Computed values

the splitting of surface-bound CuO into adsorbed copper and oxygen atoms on Cu(111) was studied in rev-vdW-DF2 (remark: the saddle has no imaginary mode on a rigid slab), where its TS Cu···O distance (bond cleavage) equals 2.56 Å, its q$_{Bader}$(ads) at the TS equals -0.81 e and its zero-point energy correction to the forward activation energy equals 0.00 eV.